formula, symmetry, theory, remark, result
AgCuS, Pnma, r2SCAN + spin-orbit coupling, "The undoped crystal's own electrons and holes change the coefficient by 10 μV/K or more up to 10¹⁸ per cm³ at 600 K and up to 10¹⁹ at 900 K, and the second set's often at heavier doping and lower temperature too. Those values, of which some even have their sign reversed, hang on the gap, and on giving electrons and holes the same relaxation time. r2SCAN usually makes a gap too narrow", relaxation-time-normalized electrical conductivity of the undoped crystal parallel to the c axis at 300 K 5.8e-06 ×10¹⁸ per Ω m s
Yb4Mg4Fe3H22, P-43m, HSE06 + spin-orbit coupling, "The holes are so heavy that they may hop rather than move in bands, which the calculation assumes", intrinsic conductivity per unit relaxation time (σ/τ) at T = 900 K 0.015 ×10¹⁸ per Ω m s
Sr2BiGaO6, I4/m, HSE06 + spin-orbit coupling, -, intrinsic conductivity per unit relaxation time (σ/τ) at T = 900 K 0.00019 ×10¹⁸ per Ω m s
K3BP2, C2/c, r2SCAN + spin-orbit coupling, -, intrinsic conductivity per unit relaxation time (σ/τ) at T = 900 K 3.6e-05 ×10¹⁸ per Ω m s